Computed values

HSE06 predicts that an O vacancy near the interface of amorphous Al2O3 on amorphous In3GaZn2O8 (0.6 Å into the amorphous In3GaZn2O8 from interface 2) (remark: one site in one model; one charge is only metastable; the glass itself may hold the carrier; this method missed its lab check) has an E<sub>t</sub> − E<sub>v</sub> (+1/0), a-In<sub>3</sub>GaZn<sub>2</sub>O<sub>8</sub> of 2.29 eV.
r2SCAN predicts that oxygen interstitial near the heterointerface of an amorphous HfO<sub>2</sub> film on amorphous In<sub>3</sub>GaZn<sub>2</sub>O<sub>8</sub> (1.8 Å into the amorphous In3GaZn2O8 from interface 1, bonded to 1 Hf + 1 O at charge +2, bonded to 1 Hf + 2 Zn at charge -2) (remark: one site in one model; a metastable level in HSE06; the glass itself may hold the carrier; its depth differs with its charge; the same calculation in HSE06 missed its lab check) has an E<sub>t</sub> − E<sub>v</sub> (0/-1), a-In<sub>3</sub>GaZn<sub>2</sub>O<sub>8</sub> of 0.81 eV and an E<sub>t</sub> − E<sub>v</sub> (-1/-2), a-In<sub>3</sub>GaZn<sub>2</sub>O<sub>8</sub> of 0.48 eV.